Task: estimate the RPBE result for a perfect crystal of C11b MoSi2 (0 K tension perpendicular to (101), fixed in-plane lattice, zero shear, smallest oriented cell, no slip possible) (remark: not checked against measurements).
Answer: theoretical strength σth (maximum normal stress in tension) 38.4 GPa

Task: estimate the DFT-r2SCAN result for an ordered alloy formed by replacing 1 out of every 8 Ti atoms with Co in titanium nitride in Fm-3m (neutral Ti7CoN8 cell of symmetry Fm-3m, in tension along [100], other stresses relaxed) (remark: not checked against measurements; earlier instabilities weren't tested; the pure host has one before its peak).
Answer: theoretical tensile strength, taken at the first true-stress peak 32.3 GPa, nominal tensile strain at the stress maximum 15 % and relative change in theoretical tensile strength σth vs. the pure host -5.0 %